First-principles data

amorphous phase of InGaZnO4 (270 K/ps quench), O atom (bonded to 1 In, 1 Ga and 2 Zn; 3.64 Å from the defect) at interstitial H (charge +1; as a hydroxyl; nearest metals Ga at 2.4 Å, In at 2.6 Å, In at 2.8 Å, Zn at 2.9 Å and Ga at 3.1 Å) | r2SCAN (remark: not checked against measurements; a learned potential made the glass; without the cell's charged background, about 0.2 eV higher per unit of positive charge; with the core hole its sign may differ) | initial-state contribution to the O 1s binding energy shift from the average over O atoms in the defect-free film: 0.13 eV | defect-induced initial-state shift in the O 1s binding energy of the same atom: 0.17 eV